Calculations on rhombohedral MgB2N2 (R-3m, rhombohedral) with HSE06 hybrid DFT yield a calculated band gap of 3.03 eV.
Calculations on cubic Rb2AgAsCl6 (Fm-3m, cubic) with HSE06 hybrid DFT yield a calculated band gap of 1.98 eV.